Simulation summary

When Ca4Se3 (space group R-3m) is calculated with r2SCAN, the net magnetic moment is 0.00 μB per atom.

We ran r2SCAN on Y8Si11 (space group No. 187) and found that its net magnetic moment is 0.00 μB per atom.